Sn6Rh4Mn (131) (I-42m) by r2SCAN meta-GGA -> surface energy per unit area 1.17 J m⁻²